Task: estimate the DFT-LDA result for a bilayer of GaSe-type Ga2SSe (Se-Ga-Ga-S from the bottom) on SnS2 in AbC AbbA stacking (stacking listed bottom to top, anions in uppercase, layers strained to a common in-plane lattice constant) (remark: not checked against measurements).
Answer: absolute VBM position (referenced to the vacuum above) -6.159 eV and CBM energy referenced to the top-surface vacuum level -5.510 eV

Task: estimate the r2SCAN on r2SCAN+rVV10 geometries result for intact adsorbed HNEt2 on bare α-Al2O3(0001) (coverage 0.73 per nm²).
Answer: vacuum-level shift upon adsorption (vs. the adsorbate-free surface) -0.69 eV

Q: What does r2SCAN meta-GGA give for an In atom (bonded to 6 O; 3.64 Å from the defect) at an O vacancy holding one H (charge -1; as H on metal; the missing O was bonded to 1 Ga and 2 Zn; nearest metals Zn at 1.6 Å, Ga at 1.6 Å, Zn at 2.6 Å, Zn at 2.7 Å and Zn at 3.4 Å) in amorphous In-Ga-Zn oxide (In:Ga:Zn = 2:1:1) (remark: not checked against measurements; a learned potential made the glass; it may ionize in a larger cell; metals trap two of the electrons, and in HSE06 such forms are almost never as stable as charge +1; without the cell's charged background, about 0.2 eV higher per unit of positive charge; with the core hole its sign may differ)?
A: The ΔEB(In 1s, initial state) with respect to the pristine-film In average is -0.02 eV and the initial-state ΔBE(In 1s) vs. the same atom without the defect is -0.11 eV.

Task: estimate the LAK on r2SCAN geometries result for an O atom (bonded to 2 In and 1 Ga; 3.59 Å from the defect) at an O vacancy (charge +2; the missing O was bonded to 1 In and 2 Ga; nearest metals Ga at 1.9 Å, Ga at 2.1 Å, In at 2.1 Å, In at 3.3 Å and Ga at 3.5 Å) in In-Ga-Zn oxide (amorphous, 3:2:1 metal atomic ratio) (remark: such values missed their lab check; a learned potential made the glass; includes a lasting rearrangement of the glass; the sign means little, as η is near 1).
Answer: C_Q (e²qQ/h) of ¹⁷O -3.85 MHz

Task: estimate the r2SCAN meta-GGA result for Na-doped ZnTe (F-43m, 6.25% of Zn sites substituted, 1.1×10²¹ cm⁻³) (regular array of uncharged dopant atoms, r2SCAN+rVV10-optimized cell of the undoped host, spin-orbit effects omitted) (remark: the same calculation in HSE06 missed its lab check).
Answer: blue shift of the absorption edge 0.458 eV, optical m* for p-type carriers 0.637 mₑ and unscreened plasma frequency 1.55 eV

Q: What does r2SCAN+rVV10//rev-vdW-DF2 give for the reaction Ru(Me-amd)2(CO)2* → Ru(Me-amd)2(CO)* + CO* on Ru(0001) (Me-amd: N,N'-dimethylacetamidinate) (remark: the same calculation in rev-vdW-DF2 missed its lab check; the barrier may be far too high, as the path may not begin at the reactant's lowest pose)?
A: The forward activation barrier from the adsorbed reactant is 0.33 eV and the transition-state energy relative to the gas-phase reactant is -5.19 eV.

Q: What does r2SCAN meta-GGA give for ZrN (zirconium mononitride) (Fm-3m, cubic) (under isotropic tensile stress)?
A: The deformation energy at mean linear strain εm = 0.8% is 5.5 meV/atom, the deformation energy at mean linear strain εm = 2% is 33.1 meV/atom, the deformation energy at mean linear strain εm = 4% is 124.7 meV/atom and the deformation energy at mean linear strain εm = 6% is 263.6 meV/atom.

Task: estimate the HSE06 hybrid DFT result for a Clᵢ center in ordered Mg₀.₁₂₅Zn₀.₈₇₅Se (F-43m, cubic) (alloy with an ordered atomic arrangement) (remark: a lower state may be missing; this method missed its lab check).
Answer: upper limit of the stable charge-state range 1 e and lowest stable charge state -1 e